Simulation summary

With a collision-limit estimate on PBE0-D3(BJ), we obtain for the gas-phase reaction [InMe]2 → 2 InMe (remark: not checked against measurements) a log10 of an upper bound on the high-pressure rate constant in s⁻¹ at 200 °C of 11.6, a log10 of an upper bound on the high-pressure rate constant in s⁻¹ at 300 °C of 12.4 and a log10 of an upper bound on the high-pressure rate constant in s⁻¹ at 400 °C of 13.1.
With a collision-limit estimate on r2SCAN-D4//PBE0-D3(BJ), we obtain for the gas-phase reaction PdI → Pd + I (remark: not checked against measurements) a log10 of an upper bound on the high-pressure rate constant in s⁻¹ at 200 °C of -11.0, a log10 of an upper bound on the high-pressure rate constant in s⁻¹ at 300 °C of -6.7 and a log10 of an upper bound on the high-pressure rate constant in s⁻¹ at 400 °C of -3.7.
With a collision-limit estimate on PBE0-D3(BJ), we obtain for the gas-phase reaction [ZnMe(OiPr)]2 → 2 ZnMe(OiPr) (remark: not checked against measurements) a log10 of an upper bound on the high-pressure rate constant in s⁻¹ at 200 °C of 2.8, a log10 of an upper bound on the high-pressure rate constant in s⁻¹ at 300 °C of 5.7 and a log10 of an upper bound on the high-pressure rate constant in s⁻¹ at 400 °C of 7.8.
With a collision-limit estimate on ωB97M(2)//PBE0-D3(BJ), we obtain for the gas-phase reaction AlMe2Cl(CO) → AlMe2Cl + CO (remark: not checked against measurements; at the collision or kT/h limit) a log10 of an upper bound on the high-pressure rate constant in s⁻¹ at 200 °C of 13.0.
With a collision-limit estimate on CCSD(T)//PBE0-D3(BJ), we obtain for the gas-phase reaction AlMe → Al + Me (remark: not checked against measurements) a log10 of an upper bound on the high-pressure rate constant in s⁻¹ at 200 °C of -16.3, a log10 of an upper bound on the high-pressure rate constant in s⁻¹ at 300 °C of -10.6 and a log10 of an upper bound on the high-pressure rate constant in s⁻¹ at 400 °C of -6.6.
With a collision-limit estimate on ωB97M-V//PBE0-D3(BJ), we obtain for the gas-phase reaction AlMe2(OSiMe3) → AlMe2 + OSiMe3 (remark: not checked against measurements) a log10 of an upper bound on the high-pressure rate constant in s⁻¹ at 200 °C of -44.6, a log10 of an upper bound on the high-pressure rate constant in s⁻¹ at 300 °C of -33.5 and a log10 of an upper bound on the high-pressure rate constant in s⁻¹ at 400 °C of -25.7.
With a collision-limit estimate on ωB97M-V//PBE0-D3(BJ), we obtain for the gas-phase reaction Se(tBu)2 → Se(tBu) + tBu (remark: not checked against measurements) a log10 of an upper bound on the high-pressure rate constant in s⁻¹ at 200 °C of -4.9, a log10 of an upper bound on the high-pressure rate constant in s⁻¹ at 300 °C of -0.5 and a log10 of an upper bound on the high-pressure rate constant in s⁻¹ at 400 °C of 2.6.
Calculations on the gas-phase reaction B2H6 → 2 BH3 with a collision-limit estimate on ωB97M-V//PBE0-D3(BJ) (remark: not checked against measurements) yield a log10 of an upper bound on the high-pressure rate constant in s⁻¹ at 200 °C of -0.8, a log10 of an upper bound on the high-pressure rate constant in s⁻¹ at 300 °C of 2.3 and a log10 of an upper bound on the high-pressure rate constant in s⁻¹ at 400 °C of 4.6.
Calculations on the gas-phase reaction [LaF3]2 → 2 LaF3 with a collision-limit estimate on ωB97M(2)//PBE0-D3(BJ) (remark: not checked against measurements) yield a log10 of an upper bound on the high-pressure rate constant in s⁻¹ at 200 °C of -6.0, a log10 of an upper bound on the high-pressure rate constant in s⁻¹ at 300 °C of -1.6 and a log10 of an upper bound on the high-pressure rate constant in s⁻¹ at 400 °C of 1.4.
Calculations on the gas-phase reaction Y(thd)3 → Y(thd)2 + thd (thd: 2,2,6,6-tetramethyl-3,5-heptanedionato) with a collision-limit estimate on PBE0-D3(BJ) (remark: not checked against measurements; the functionals disagree widely) yield a log10 of an upper bound on the high-pressure rate constant in s⁻¹ at 200 °C of -34.9, a log10 of an upper bound on the high-pressure rate constant in s⁻¹ at 300 °C of -25.1 and a log10 of an upper bound on the high-pressure rate constant in s⁻¹ at 400 °C of -18.2.
Calculations on the gas-phase reaction LaCp3(CO) → LaCp3 + CO with a collision-limit estimate on ωB97M-V//PBE0-D3(BJ) (remark: not checked against measurements; at the collision or kT/h limit) yield a log10 of an upper bound on the high-pressure rate constant in s⁻¹ at 200 °C of 13.0 and a log10 of an upper bound on the high-pressure rate constant in s⁻¹ at 300 °C of 13.1.
With a collision-limit estimate on ωB97M(2)//PBE0-D3(BJ), we obtain for the gas-phase reaction MoEt4 → MoEt3 + Et (remark: not checked against measurements) a log10 of an upper bound on the high-pressure rate constant in s⁻¹ at 200 °C of -7.2, a log10 of an upper bound on the high-pressure rate constant in s⁻¹ at 300 °C of -2.4 and a log10 of an upper bound on the high-pressure rate constant in s⁻¹ at 400 °C of 1.0.
With a collision-limit estimate on PBE0-D3(BJ), we obtain for the gas-phase reaction MoF(OH)4 → MoF(OH)3 + OH (remark: not checked against measurements) a log10 of an upper bound on the high-pressure rate constant in s⁻¹ at 200 °C of -18.2, a log10 of an upper bound on the high-pressure rate constant in s⁻¹ at 300 °C of -11.9 and a log10 of an upper bound on the high-pressure rate constant in s⁻¹ at 400 °C of -7.5.
Calculations on the gas-phase reaction BBr3(NMe3) → BBr3 + NMe3 with a collision-limit estimate on CCSD(T)//PBE0-D3(BJ) (remark: not checked against measurements) yield a log10 of an upper bound on the high-pressure rate constant in s⁻¹ at 200 °C of 3.1, a log10 of an upper bound on the high-pressure rate constant in s⁻¹ at 300 °C of 5.9 and a log10 of an upper bound on the high-pressure rate constant in s⁻¹ at 400 °C of 7.9.
With a collision-limit estimate on r2SCAN-D4//PBE0-D3(BJ), we obtain for the gas-phase reaction Ru(hfac)2(CO)2 → Ru(hfac)2(CO) + CO (hfac: hexafluoroacetylacetonato) (remark: not checked against measurements) a log10 of an upper bound on the high-pressure rate constant in s⁻¹ at 200 °C of -4.3, a log10 of an upper bound on the high-pressure rate constant in s⁻¹ at 300 °C of -0.4 and a log10 of an upper bound on the high-pressure rate constant in s⁻¹ at 400 °C of 2.3.
Calculations on the gas-phase reaction VBr4 → VBr3 + Br with a collision-limit estimate on ωB97M(2)//PBE0-D3(BJ) (remark: not checked against measurements; the program warned about an electronic state) yield a log10 of an upper bound on the high-pressure rate constant in s⁻¹ at 200 °C of -12.6, a log10 of an upper bound on the high-pressure rate constant in s⁻¹ at 300 °C of -7.4 and a log10 of an upper bound on the high-pressure rate constant in s⁻¹ at 400 °C of -3.7.
Calculations on the gas-phase reaction ReI(CO)5 → ReI(CO)4 + CO with a collision-limit estimate on r2SCAN-D4//PBE0-D3(BJ) (remark: not checked against measurements) yield a log10 of an upper bound on the high-pressure rate constant in s⁻¹ at 200 °C of 2.7, a log10 of an upper bound on the high-pressure rate constant in s⁻¹ at 300 °C of 5.4 and a log10 of an upper bound on the high-pressure rate constant in s⁻¹ at 400 °C of 7.3.
Calculations on the gas-phase reaction AlCl2(SH) → AlCl2 + SH with a collision-limit estimate on ωB97M-V//PBE0-D3(BJ) (remark: not checked against measurements) yield a log10 of an upper bound on the high-pressure rate constant in s⁻¹ at 200 °C of -26.1, a log10 of an upper bound on the high-pressure rate constant in s⁻¹ at 300 °C of -18.5 and a log10 of an upper bound on the high-pressure rate constant in s⁻¹ at 400 °C of -13.2.
Calculations on the gas-phase reaction LaCp2(iBu) → LaCp2 + iBu with a collision-limit estimate on r2SCAN-D4//PBE0-D3(BJ) (remark: not checked against measurements) yield a log10 of an upper bound on the high-pressure rate constant in s⁻¹ at 200 °C of -7.3, a log10 of an upper bound on the high-pressure rate constant in s⁻¹ at 300 °C of -2.7 and a log10 of an upper bound on the high-pressure rate constant in s⁻¹ at 400 °C of 0.6.
With a collision-limit estimate on ωB97M(2)//PBE0-D3(BJ), we obtain for the gas-phase reaction GeMe3(NMe2) → GeMe3 + NMe2 (remark: not checked against measurements) a log10 of an upper bound on the high-pressure rate constant in s⁻¹ at 200 °C of -16.3, a log10 of an upper bound on the high-pressure rate constant in s⁻¹ at 300 °C of -10.1 and a log10 of an upper bound on the high-pressure rate constant in s⁻¹ at 400 °C of -5.7.
With a collision-limit estimate on ωB97M-V//PBE0-D3(BJ), we obtain for the gas-phase reaction Mg(hmds)2 → Mg(hmds) + hmds (hmds: bis(trimethylsilyl)amido) (remark: not checked against measurements) a log10 of an upper bound on the high-pressure rate constant in s⁻¹ at 200 °C of -27.0, a log10 of an upper bound on the high-pressure rate constant in s⁻¹ at 300 °C of -18.8 and a log10 of an upper bound on the high-pressure rate constant in s⁻¹ at 400 °C of -13.0.
With a collision-limit estimate on ωB97M-V//PBE0-D3(BJ), we obtain for the gas-phase reaction PCl2Br → PCl2 + Br (remark: not checked against measurements) a log10 of an upper bound on the high-pressure rate constant in s⁻¹ at 200 °C of -11.1, a log10 of an upper bound on the high-pressure rate constant in s⁻¹ at 300 °C of -6.3 and a log10 of an upper bound on the high-pressure rate constant in s⁻¹ at 400 °C of -3.0.
With a collision-limit estimate on ωB97M-V//PBE0-D3(BJ), we obtain for the gas-phase reaction AlBr3(SMe2) → AlBr3 + Me2S (remark: not checked against measurements) a log10 of an upper bound on the high-pressure rate constant in s⁻¹ at 200 °C of 5.0, a log10 of an upper bound on the high-pressure rate constant in s⁻¹ at 300 °C of 7.3 and a log10 of an upper bound on the high-pressure rate constant in s⁻¹ at 400 °C of 8.9.
Calculations on the gas-phase reaction Zr(SiH3)(NMe2)3 → Zr(SiH3)(NMe2)2 + NMe2 with a collision-limit estimate on ωB97M-V//PBE0-D3(BJ) (remark: not checked against measurements) yield a log10 of an upper bound on the high-pressure rate constant in s⁻¹ at 200 °C of -22.5, a log10 of an upper bound on the high-pressure rate constant in s⁻¹ at 300 °C of -15.0 and a log10 of an upper bound on the high-pressure rate constant in s⁻¹ at 400 °C of -9.7.